| Formula | Space group | System | Method | Energy given off on taking up O2 [eV per molecule] | Mass that the first step takes up as O2 [%] |
|---|---|---|---|---|---|
| CuSi₄Zr₂ | No. 63 | species: O2 | r2SCAN+rVV10 | 9.43 | 22.3 |
| HfGe₂ (hafnium digermanide) | No. 63 | species: O2 | r2SCAN | 9.97 | 9.9 |